{"formula": "β-molybdenum digermanide", "case": "(001) surface plane, 4.1 Å thick", "xc": "DFT (PBEsol)", "workfunction [eV]": 4.5}
{"formula": "MgCdHgZnTe4", "sg": "I-4", "case": "neutral Cd-on-Mg antisite, 32-atom cell", "xc": "DFT-LDA", "average nearest-neighbor outward relaxation at the defect site [Å]": 0.019, "maximum change in position of a host atom [Å]": 0.020}
{"formula": "HfMoC", "sg": "Pnma", "case": "neutral native Hf interstitial, 24-atom supercell", "xc": "DFT (PBE)", "electronic density of states near the Fermi level (within about 0.4 eV) [states/eV per atom]": 0.481}
{"formula": "ScZnAlO4", "sg": "R3m", "case": "(11-20) surface, 8.0 Å film", "xc": "r2SCAN meta-GGA", "conduction band minimum below the vacuum level [eV]": 2.4}
{"formula": "Ti6GaAlC2", "sg": "P4/mmm", "xc": "DFT (PBE)", "electronic density of states near the Fermi level (within about 0.4 eV) [states/eV per atom]": 0.648}
{"formula": "YLuCl6", "sg": "C2", "xc": "r2SCAN+D3(BJ)-ATM", "calculated energy band gap [eV]": 5.2}
{"formula": "IrNiSi2", "sg": "Pmn21", "case": "(100) surface, 7.0 Å film", "xc": "DFT-LDA", "workfunction [eV]": 4.9}
{"formula": "ordered Sn0.5Ge0.5", "sg": "P-6m2", "xc": "DFT (PBE)", "ΔE_f [eV/atom]": 0.0}